{"formula": "tetragonal (P42/nmc) Hf0.5Zr0.5O2 with Ga on 18.8% of the cation sites and compensating vacancies on 4.69% of the O sites", "case": "stress-free, one quasi-random Hf13Zr13Ga6O61 cell", "xc": "hybrid DFT (HSE06)", "remark": "the same calculation in r2SCAN+rVV10 missed its lab check; the tetragonal cell is distorted, and is tetragonal only on average", "mean static dielectric constant at fixed strain": 24.5, "lowest eigenvalue of the clamped static dielectric tensor": 18.5, "intermediate principal static κ at fixed strain": 25.4, "largest principal static dielectric constant at fixed strain": 29.8}
{"formula": "tetragonal (P42/nmc) ZrO2 with Ge on 12.5% of the cation sites, with the dopants filling adjacent cation planes in turn, normal to the polar phase's a axis", "case": "stress-free, Zr28Ge4O64 cell", "xc": "DFT-PBEsol", "remark": "the same calculation in r2SCAN+rVV10 missed its lab check; the tetragonal cell is distorted, and is tetragonal only on average", "mean static dielectric constant at fixed strain": 37.8, "lowest eigenvalue of the clamped static dielectric tensor": 21.6, "intermediate principal static κ at fixed strain": 45.1, "largest principal static dielectric constant at fixed strain": 46.7}
{"formula": "polar orthorhombic (Pca21) ZrO2 with Ge on 6.25% of the cation sites", "case": "(111) film at -1% biaxial strain, one quasi-random Zr30Ge2O64 cell", "xc": "DFT (LDA)", "remark": "not checked against measurements", "mean static dielectric constant at fixed strain": 25.2, "ε_zz^S (static, z along the film normal)": 26.9, "mean optical dielectric constant": 5.45, "clamped static relative permittivity along a (long axis)": 20.3, "ε_b at fixed strain (static)": 26.6, "static relative permittivity ε_r along the polar c-axis at constant strain": 28.8}
{"formula": "tetragonal (P42/nmc) HfO2 with Al on 6.25% of the cation sites and compensating vacancies on 1.56% of the O sites", "case": "clamped to the polar phase's (111) plane at 0% biaxial strain, in its own lowest orientation, one quasi-random Hf30Al2O63 cell", "xc": "DFT-PBEsol", "remark": "the same calculation in r2SCAN+rVV10 missed its lab check; the tetragonal cell is distorted, and is tetragonal only on average", "mean static dielectric constant at fixed strain": 30.6, "static permittivity normal to the film at fixed strain, with its fourfold axis at about 55° to the film's normal": 31.4, "lowest eigenvalue of the clamped static dielectric tensor": 22.2, "intermediate principal static κ at fixed strain": 32.6, "largest principal static dielectric constant at fixed strain": 37.1}
{"formula": "tetragonal (P42/nmc) phase of HfO2 doped with Ca on 6.25% of cation sites, with 3.12% of the O sites vacant for charge compensation", "case": "0% biaxial strain relative to the polar phase's (111) plane, lowest-energy orientation for this phase, one Hf30Ca2O62 SQS cell", "xc": "DFT (LDA)", "remark": "the same calculation in r2SCAN+rVV10 missed its lab check; the tetragonal cell is distorted, and is tetragonal only on average", "mean static dielectric constant at fixed strain": 34.3, "static permittivity normal to the film at fixed strain, with its fourfold axis at about 55° to the film's normal": 32.0, "lowest eigenvalue of the clamped static dielectric tensor": 23.7, "intermediate principal static κ at fixed strain": 31.2, "largest principal static dielectric constant at fixed strain": 47.9}
{"formula": "P21/c Hf0.5Zr0.5O2 with 3.12% of the cations replaced by La and 3.12% by Ta", "case": "no applied stress, one SQS realization with cell contents Hf15Zr15LaTaO64", "xc": "hybrid DFT (HSE06)", "mean static dielectric constant at fixed strain": 18.9, "lowest eigenvalue of the clamped static dielectric tensor": 15.8, "intermediate principal static κ at fixed strain": 19.4, "largest principal static dielectric constant at fixed strain": 21.4}
{"formula": "anatase TiO2 with 2 Zr for Ti in 8 formula units", "case": "one quasi-random cell, stress-free, space group P-1, the ideal anatase cell's axes a ≤ b, single domain at 0 K and fixed strain", "xc": "r2SCAN+rVV10 with PBEsol's Born charges and ε∞", "remark": "this method missed its lab check", "directionally averaged static relative permittivity ε_r": 50.8, "ε_a(0)": 77.0, "static κ along the b axis": 50.1, "static k value in the c direction": 25.3}
{"formula": "aluminum-doped HfO2, monoclinic P21/c polymorph, 12.5% cation-site substitution, 3.12% of O sites vacant as compensation", "case": "-2% biaxial strain relative to the polar phase's (001) plane, lowest-energy orientation for this phase, one Hf28Al4O62 SQS cell", "xc": "DFT-PBEsol", "remark": "not checked against measurements", "mean static dielectric constant at fixed strain": 17.6, "static permittivity normal to the film at fixed strain, with its long axis along the film's normal and its twofold axis in the film's plane": 14.9, "mean optical dielectric constant": 4.82, "lowest eigenvalue of the clamped static dielectric tensor": 14.7, "intermediate principal static κ at fixed strain": 18.0, "largest principal static dielectric constant at fixed strain": 20.0}
{"formula": "m-ZrO2 (space group P21/c) with uncompensated oxygen vacancies at 1.56% of oxygen sites", "case": "clamping: polar-phase (111) plane at +2% biaxial strain, orientation: lowest in energy for this phase, cell: Zr32O63", "xc": "DFT-PBEsol", "remark": "not checked against measurements", "mean static dielectric constant at fixed strain": 22.2, "clamped out-of-plane static dielectric constant, long axis tilted ~55° and 2-fold axis ~55° from the film normal, the normal lying within the obtuse angle": 22.9, "mean optical dielectric constant": 5.73, "lowest eigenvalue of the clamped static dielectric tensor": 18.3, "intermediate principal static κ at fixed strain": 23.7, "largest principal static dielectric constant at fixed strain": 24.6}
{"formula": "polar orthorhombic HfO2 (space group Pca2_1) with 12.5% of the cations replaced by In and 12.5% by Nb", "case": "no applied stress, one SQS realization with cell contents Hf24In4Nb4O64", "xc": "r2SCAN+rVV10", "mean static dielectric constant at fixed strain": 22.9, "clamped static relative permittivity along a (long axis)": 20.4, "ε_b at fixed strain (static)": 24.7, "static relative permittivity ε_r along the polar c-axis at constant strain": 23.7}
{"formula": "rutile-type TiO2 with 1 N and 1 F substituted on the O sublattice per 16-formula-unit cell", "case": "lowest arrangement found, stress-free, space group Fmm2, the ideal rutile cell's axes a ≤ b, single domain at 0 K and fixed strain", "xc": "DFT-PBEsol", "remark": "the same calculation in r2SCAN+rVV10 missed its lab check; a very soft mode makes the permittivity uncertain along one axis; functionals disagree over twofold along one direction; functionals disagree on how polar it is; the cell is polar, so this may be a frozen ferroelectric's response; undoped rutile TiO2 comes out much too soft", "directionally averaged static relative permittivity ε_r": 423, "ε_a(0)": 175, "static κ along the b axis": 175, "static k value in the c direction": 920}
{"formula": "Ga-substituted rutile TiO2 (8-f.u. supercell, 2 Ga_Ti, 1 oxygen vacancy)", "case": "(110) film commensurately strained to a SnO2 substrate, minimum-energy configuration among those examined, P1, ideal rutile axes ordered a ≤ b, single domain, 0 K, all strains held constant", "xc": "r2SCAN+rVV10 with PBEsol's Born charges and ε∞", "remark": "this method missed its lab check; for one orientation of the dopants; the cell is polar, so this may be a frozen ferroelectric's response; undoped rutile TiO2 comes out much too soft", "directionally averaged static relative permittivity ε_r": 37.8, "static dielectric constant perpendicular to the film": 33.7, "ε_a(0)": 33.9, "static κ along the b axis": 37.5, "static k value in the c direction": 41.8}
{"formula": "tetragonal P42/nmc HfO2 with Si substituting 9.38% of the cations", "case": "no applied stress, one SQS realization with cell contents Hf29Si3O64", "xc": "hybrid DFT (HSE06)", "remark": "the same calculation in r2SCAN+rVV10 missed its lab check; the tetragonal cell is distorted, and is tetragonal only on average", "mean static dielectric constant at fixed strain": 29.3, "lowest eigenvalue of the clamped static dielectric tensor": 17.9, "intermediate principal static κ at fixed strain": 33.1, "largest principal static dielectric constant at fixed strain": 36.9}
{"formula": "CaTiO3 in its perovskite form", "case": "(001) film clamped to the lattice of SrMoO3, space group Pmn21, pseudocubic axes a ≤ b, single domain at 0 K and fixed strain", "xc": "DFT-PBEsol", "remark": "the same calculation in r2SCAN+rVV10 missed its lab check; the cell is polar, so this may be a frozen ferroelectric's response; r2SCAN+rVV10 overestimates undoped CaTiO3's permittivity", "directionally averaged static relative permittivity ε_r": 38.9, "static dielectric constant perpendicular to the film": 47.2, "ε_a(0)": 34.8, "static κ along the b axis": 34.8, "static k value in the c direction": 47.2}
{"formula": "polar orthorhombic ZrO2 (space group Pca2_1) with 6.25% of the cations replaced by Y and 6.25% by Ta", "case": "(001) thin film under 0% biaxial strain, one quasirandom Zr28Y2Ta2O64 supercell", "xc": "DFT (r2SCAN)", "remark": "not checked against measurements", "mean static dielectric constant at fixed strain": 26.3, "ε_zz^S (static, z along the film normal)": 28.1, "mean optical dielectric constant": 5.02, "clamped static relative permittivity along a (long axis)": 22.2, "ε_b at fixed strain (static)": 28.7, "static relative permittivity ε_r along the polar c-axis at constant strain": 28.1}
{"formula": "gadolinium-doped ZrO2 in the polar Pca2_1 phase, Gd on 6.25% of cation sites with compensating V_O on 1.56% of O sites", "case": "(001) thin film under +3% biaxial strain, one quasirandom Zr30Gd2O63 supercell", "xc": "DFT-PBEsol", "remark": "not checked against measurements", "mean static dielectric constant at fixed strain": 31.5, "ε_zz^S (static, z along the film normal)": 33.6, "mean optical dielectric constant": 5.41, "clamped static relative permittivity along a (long axis)": 24.2, "ε_b at fixed strain (static)": 36.7, "static relative permittivity ε_r along the polar c-axis at constant strain": 33.6}
{"formula": "gadolinium-doped Hf0.5Zr0.5O2, monoclinic P21/c polymorph, 18.8% cation-site substitution, 4.69% of O sites vacant as compensation", "case": "no applied stress, one SQS realization with cell contents Hf13Zr13Gd6O61", "xc": "DFT (LDA)", "mean static dielectric constant at fixed strain": 17.8, "lowest eigenvalue of the clamped static dielectric tensor": 15.7, "intermediate principal static κ at fixed strain": 18.4, "largest principal static dielectric constant at fixed strain": 19.4}
{"formula": "tetragonal (P42/nmc) phase of Hf0.5Zr0.5O2 doped with Gd on 6.25% of cation sites, with 1.56% of the O sites vacant for charge compensation", "case": "0% biaxial strain relative to the polar phase's (001) plane, lowest-energy orientation for this phase, one Hf15Zr15Gd2O63 SQS cell", "xc": "DFT (r2SCAN)", "remark": "the same calculation in r2SCAN+rVV10 missed its lab check; the tetragonal cell is distorted, and is tetragonal only on average", "mean static dielectric constant at fixed strain": 33.8, "out-of-plane static permittivity at fixed strain, fourfold axis in plane": 40.6, "lowest eigenvalue of the clamped static dielectric tensor": 20.7, "intermediate principal static κ at fixed strain": 39.8, "largest principal static dielectric constant at fixed strain": 40.8}
{"formula": "lutetium-doped Hf0.5Zr0.5O2 in the polar Pca2_1 phase, Lu on 6.25% of cation sites with compensating V_O on 1.56% of O sites", "case": "(001) thin film under 0% biaxial strain, one quasirandom Hf15Zr15Lu2O63 supercell", "xc": "DFT (LDA)", "remark": "not checked against measurements", "mean static dielectric constant at fixed strain": 22.5, "ε_zz^S (static, z along the film normal)": 23.6, "mean optical dielectric constant": 5.25, "clamped static relative permittivity along a (long axis)": 19.8, "ε_b at fixed strain (static)": 24.1, "static relative permittivity ε_r along the polar c-axis at constant strain": 23.6}
{"formula": "polar orthorhombic (Pca21) ZrO2 with Ca on 3.12% of the cation sites and compensating vacancies on 1.56% of the O sites", "case": "(001) film at +2% biaxial strain, one quasi-random Zr31CaO63 cell", "xc": "DFT (LDA)", "remark": "not checked against measurements", "mean static dielectric constant at fixed strain": 26.7, "ε_zz^S (static, z along the film normal)": 27.9, "mean optical dielectric constant": 5.42, "clamped static relative permittivity along a (long axis)": 22.6, "ε_b at fixed strain (static)": 29.4, "static relative permittivity ε_r along the polar c-axis at constant strain": 27.9}
{"formula": "tetragonal P42/nmc Hf0.5Zr0.5O2 with Ge substituting 6.25% of the cations", "case": "0% biaxial strain relative to the polar phase's (001) plane, lowest-energy orientation for this phase, one Hf15Zr15Ge2O64 SQS cell", "xc": "r2SCAN+rVV10", "remark": "this method missed its lab check; the tetragonal cell is distorted, and is tetragonal only on average; functionals disagree widely", "mean static dielectric constant at fixed strain": 42.6, "out-of-plane static permittivity at fixed strain, fourfold axis in plane": 46.3, "lowest eigenvalue of the clamped static dielectric tensor": 18.4, "intermediate principal static κ at fixed strain": 37.4, "largest principal static dielectric constant at fixed strain": 71.9}
{"formula": "m-HfO2 (space group P21/c) with uncompensated oxygen vacancies at 1.56% of oxygen sites", "case": "clamping: polar-phase (111) plane at -2% biaxial strain, orientation: lowest in energy for this phase, cell: Hf32O63", "xc": "DFT-PBEsol", "remark": "not checked against measurements; the monoclinic phase is strongly distorted", "mean static dielectric constant at fixed strain": 20.6, "static permittivity normal to the film at fixed strain, with its long axis at about 55° to the film's normal, its twofold axis at about 55° to the film's normal and the normal within its acute angle": 19.9, "mean optical dielectric constant": 5.10, "lowest eigenvalue of the clamped static dielectric tensor": 15.2, "intermediate principal static κ at fixed strain": 20.1, "largest principal static dielectric constant at fixed strain": 26.4}
{"formula": "polar orthorhombic (Pca21) HfO2 with La on 6.25% of the cation sites and Nb on 6.25% of the cation sites", "case": "stress-free, one quasi-random Hf28La2Nb2O64 cell", "xc": "DFT (LDA)", "mean static dielectric constant at fixed strain": 23.3, "clamped static relative permittivity along a (long axis)": 20.8, "ε_b at fixed strain (static)": 26.0, "static relative permittivity ε_r along the polar c-axis at constant strain": 23.3}
{"formula": "(110) MgO/BeO superlattice in the rock-salt structure", "case": "3 and 1 cation planes in turn, stress-free, space group Pm, pseudocubic axes a ≤ b, single domain at 0 K and fixed strain", "xc": "DFT-PBEsol", "remark": "not checked against measurements; r2SCAN+rVV10 misses the rise in permittivity seen in real (Be,Mg)O films", "directionally averaged static relative permittivity ε_r": 9.54, "out-of-plane static relative permittivity": 8.48, "ε_a(0)": 8.98, "static κ along the b axis": 8.98, "static k value in the c direction": 10.7}